Simulation summary

rhombohedral La$_3$YGa$_4$O$_{12}$ [R32, no. 155] was studied in a learned potential, harmonic, on a structure that the potential relaxed and DFT didn't, where its lowest zone-center optical phonon frequency (MLIP, imaginary shown as negative) equals -59 cm^-1, its highest Γ-point phonon frequency without LO-TO splitting (machine-learning potential) equals 749 cm^-1, its lowest phonon frequency at cell-doubling wavevectors from a machine-learning potential (negative if imaginary) equals -41 cm^-1, its most negative phonon frequency (MLIP, 0 if no imaginary modes) equals -59 cm^-1 and its highest phonon wavenumber calculated with a machine-learning force field equals 750 cm^-1.
rhombohedral Sr$_6$Tl$_2$Ga$_9$Al$_6$Ge$_{31}$ [R3, no. 146] (element: Sr) was studied in a learned potential, harmonic, on a structure that the potential relaxed and DFT didn't, where its lowest zone-center optical phonon frequency (MLIP, imaginary shown as negative) equals 16 cm^-1, its highest Γ-point phonon frequency without LO-TO splitting (machine-learning potential) equals 345 cm^-1, its lowest phonon frequency at cell-doubling wavevectors from a machine-learning potential (negative if imaginary) equals 14 cm^-1, its most negative phonon frequency (MLIP, 0 if no imaginary modes) equals 0 cm^-1, its highest phonon wavenumber calculated with a machine-learning force field equals 345 cm^-1 and its ⟨ω$_{ph}$⟩ (ML potential) equals 159 cm^-1.